{"formula": "Zn3Hg3S3TeSe2", "sg": "P31m", "xc": "Stillinger-Weber (force field)", "remark": "without LO-TO splitting", "top optical phonon [cm-1]": 406}
{"formula": "InGaO3", "sg": "R32", "case": "-1.5% biaxial strain in the (11-20) plane, other dimensions held", "xc": "optB88-vdW", "mean electron mass [m_e]": 0.18}
{"formula": "Ga2S2Te", "sg": "I41md", "xc": "PBEsol", "volume [Å³/atom]": 25.1}
{"formula": "As4S3Se3", "sg": "Cm", "case": "-2.25% biaxial strain in the (100) plane", "xc": "PBE+D3(BJ)", "lattice constant a [Å]": 13.25, "lattice constant b [Å]": 3.580, "lattice constant c [Å]": 8.905, "density [g/cm³]": 4.995, "mean distance to the nearest neighbour [Å]": 2.449, "shortest distance from As to its first shell of neighbours [Å]": 2.309, "experiment": "unstrained As4S3Se3 (amorphous): density 3.92 g/cm³"}
{"formula": "cubic CsGeI3", "sg": "Pm-3m", "xc": "LDA", "remark": "doubtful: it includes the strain energy of another functional's geometry", "energy of formation [eV/atom]": -1.12}
{"formula": "BiSbTe3", "case": "two-dimensional (2D) nanosheet, +0.8% biaxial strain in its plane", "xc": "PBEsol+D3(BJ)", "electron affinity [eV]": 4.25}
{"formula": "WMo3Se8", "sg": "P-6m2", "xc": "r²SCAN+rVV10", "hole mass (harmonic mean over directions) [m_e]": 0.974}
{"formula": "Ca2HfSnO6", "sg": "Fm-3m", "case": "on the lattice of Sr2HfSnO6", "xc": "r2SCAN", "computed band gap [eV]": 4.31}
{"formula": "CuCrO4", "case": "two-dimensional (2D) nanosheet", "xc": "WC", "energy of formation [eV/atom]": -1.08}
{"formula": "Al4Sb2AsP", "sg": "P-42m", "xc": "PBE", "hole mass (harmonic mean over directions) [m_e]": 0.204, "shear modulus (Hill average) [GPa]": 34.78, "Young's modulus (Hill average) [GPa]": 87.44, "elastic constant C11 [GPa]": 92.62, "elastic constant C12 [GPa]": 43.59}
{"formula": "Fe2RhCo", "sg": "Cmcm", "case": "+1.5% biaxial strain in the (001) plane", "xc": "PBE", "remark": "doubtful", "energy relative to the unstrained cell [meV/atom]": 5.514}
{"formula": "LiAgO", "sg": "I4/mmm", "xc": "PBE", "lowest optical phonon at the zone centre (negative if imaginary) [cm⁻¹]": 68.99}